ScNiAlO4 in Imma, neutral Al vacancy, 28-atom cell
functional: HSE06
remark: not the ground state; doubtful: the k-mesh, or the interpolation on it, may be too coarse
calculated gap between filled and empty levels: 0.196 eV

CaPtP in Pmc2<sub>1</sub>
functional: r2SCAN
calculated gap between filled and empty levels: 0.000 eV